Calculations on an O atom (bonded to H and O; donating an H bond to O) of intact adsorbed H2O2 on bare monoclinic ZrO2(-111) (coverage 0.75 per nm²) with r²SCAN on r²SCAN+rVV10 geometries (remark: at best metastable, as a reacted form is lower; less sure, as electrons probably drifted into a level that the hole pulls down) yield a Bader atomic charge q(O) in the core-hole final state, hole charge counted of -0.38 e and a Bader electrons gained by the adsorbate upon core-hole creation (overestimates the charge transfer) of 0.36.
With r²SCAN on r²SCAN+rVV10 geometries, we obtain for a surface O atom (bonded to 2 Hf, and to B of the adsorbate; 0.2 Å above the adsorbate-free surface's top heavy atom) beside reacted B2H6 (split into BH2 (on Hf and O) and BH4 (on Hf)) on pristine (001) facet of m-HfO2 (adsorbate coverage of 0.95 per nm²) (remark: the surface is metastable, as it has a lower form; other products may be lower) a net Bader charge of the oxygen atom in the ground state of -1.48 e and a Bader atomic charge q(O) in the core-hole final state, hole charge counted of -0.87 e.